Simulation summary

* a-In-Ga-O (cation ratio In:Ga = 1:1), O atom (bonded to 1 In and 2 Ga; 3.72 Å from the defect) at interstitial H (charge +1; as a hydroxyl; nearest metals Ga at 2.4 Å, Ga at 2.4 Å, In at 2.8 Å, In at 2.9 Å and Ga at 3.0 Å): DFT-r2SCAN (remark: such values missed their lab check; a learned potential made the glass; includes a lasting rearrangement of the glass) electric quadrupole coupling constant C_Q of the O-17 nucleus 5.68 MHz, quadrupolar asymmetry 0.52
* CH₂C(O)CHC(CH₂)O(a) → CH₂C(O)CHC(CH)O(a) + H(a) on RuAl(110)-Al/Ru: harmonic transition-state theory on optB88-vdW//rev-vdW-DF2 (remark: the same calculation in rev-vdW-DF2 missed its lab check on barriers) log10(k1/s⁻¹), forward step, T = 200 °C 10.6, log10(k1/s⁻¹), forward step, T = 300 °C 11.1, log10(k1/s⁻¹), forward step, T = 400 °C 11.4, 300 °C reverse rate constant per site at unit coverages, log10(k/s⁻¹) 8.7
* rearranged form of amorphous HfO2 with F, then modified (added HF: 3.3 per nm²), recoil ejection of OH from the surface, outward momentum normal to the surface imparted to the entire OH moiety, attached via 3 O–Hf bonds with its O lying 3.07 Å beneath the topmost atom, 1.19 nm² simulation cell, 0 K: HSE06 on r2SCAN geometries (remark: not checked against measurements; a learned potential made the glass) energy required to fully detach neutral OH without re-optimisation of either fragment 6.54 eV
* Pt₂Si [I4/mmm], freestanding 0.41-nm-thick (112)-oriented thin film, 2-atomic-layer-thick film: RPBE on rescaled r2SCAN geometries Fermi-level DOS per atom 0.483 states/(eV atom)
* antiparallel bilayer of CdI₂-type CaBr₂ with AbC AcB stacking, sites labeled bottom to top, uppercase for anions and lowercase for cations: rev-vdW-DF2 (remark: not checked against measurements) electrostatic potential offset between vacuum plateaus (top minus bottom) -34.3 mV, interlayer shear phonon frequency with the layers treated as rigid 14.9 cm^-1, interlayer breathing frequency ωLB in the rigid-layer model 28.7 cm^-1, average electrostatic potential at the top-layer atoms relative to the bottom-layer atoms -33.0 mV
* Ir [Fm3̄m], (111) cleavage through a layer of interstitial C, 3.91 C atoms/nm² (1 per 4 primitive surface cells), charge-neutral supercell, cleaved between atomic layers 2.22 Å apart: DFT-r2SCAN energy per unit area to pull the two half-crystals rigidly apart by 0.25 Å 0.484 J/m², energy per unit area to pull the two half-crystals rigidly apart by 0.45 Å 1.178 J/m², energy per unit area to pull the two half-crystals rigidly apart by 0.65 Å 1.866 J/m², energy per unit area to pull the two half-crystals rigidly apart by 0.9 Å 2.564 J/m², energy per unit area to pull the two half-crystals rigidly apart by 1.4 Å 3.363 J/m², energy per unit area to pull the two half-crystals rigidly apart by 2.2 Å 3.821 J/m²
* amorphous In-Ga-Zn oxide (In:Ga:Zn = 1:1:4), Zn atom (bonded to 4 O; 2.00 Å from the defect) at an O vacancy (charge +2; the missing O was bonded to 1 In and 3 Zn; nearest metals Zn at 1.8 Å, Zn at 2.0 Å, Zn at 2.2 Å, In at 2.4 Å and Ga at 3.5 Å): DFT-r2SCAN (remark: not checked against measurements; a learned potential made the glass; without the cell's charged background, about 0.2 eV higher per unit of positive charge; with the core hole its sign may differ) initial-state ΔBE(Zn 1s) vs. the Zn mean in the defect-free film 0.88 eV, initial-state Zn 1s core-level binding energy shift relative to the same atom in the defect-free structure 0.69 eV
* AlAs [F4̄3m], Al recoil, primary knock-on atom with 4 bonds to As, given 29.7 eV of kinetic energy along [-1 0.15 0.55], 46° from head-on with a bonded neighbor, aimed 1.1 Å wide of the As atom 4.6 Å ahead, one 144-atom simulation at 0 K: HSE06 on r2SCAN geometries (remark: not checked against measurements) trajectory maximum of E_pot − E_pot(perfect crystal) 22.27 eV
* Ga₃AlP₄ [P4̄3m], copper atom occupying a gallium lattice site (CuGa), atomically ordered alloy: DFT-HSE06 (remark: this method missed its lab check) q_max (stable charge states) 0.00 e, minimum stable charge state -2 e
* Si–N bond cleavage in Si(CH₃)₃-NHSiH₃ (SiCN cluster model) by OH⁻ and N(CH₃)₄⁺ in aqueous solution, with 3 extra water molecules treated explicitly, 1 mol L⁻¹ preassembled etchant, via an associative pathway: LC-ωPBE-D3(BJ)/SMD//B3LYP-D4 (remark: this method missed its lab check) Gibbs free energy of the reactant complex relative to the separated reactants at 25 °C 24.8 kJ/mol, ΔG‡(TS1) vs. separated reactants (Si–O formation, 25 °C) 81.4 kJ/mol, Gibbs energy of the addition intermediate at 25 °C measured from the isolated reactants 80.0 kJ/mol, Gibbs free energy of TS2 (Si–N bond cleavage with H transfer) relative to the separated reactants at 25 °C 97.0 kJ/mol, ΔGPC relative to isolated reactants (T = 25 °C) -13.0 kJ/mol
* fluorinated (111) facet of bixbyite Y₂O₃ carrying 3.1 F per square nanometre, ligand transfer F* + TiCl4 → Cl* + TiFCl3, which hands Cl to a top Y atom (originally bonded to 3 O and 3 F), 1.94 nm² supercell: ωB97M-V//r2SCAN+rVV10 (remark: r2SCAN+rVV10 missed its lab check on barriers; the ligand ends on another atom; the products lie above the transition state; the reagent may bind far more strongly at the surface's O; the saddle covers only part of the step) effective activation energy Ea,eff (largest uphill climb from any state to a later one, desorption included) 2.04 eV
* GaN(0001), with three Cl for every four top Ga atoms, reaction GaI* + Cl* + HI(g) → GaI2* + HCl(g) at a top Ga atom (originally bonded to 3 N and 2 Cl), 1.05 nm² cell: HSE06-D3(BJ)//r2SCAN+rVV10 (remark: not checked against measurements; a state may be metastable; the polar slab has an unscreened field) ligand uptake energy (negative = exothermic) 3.22 eV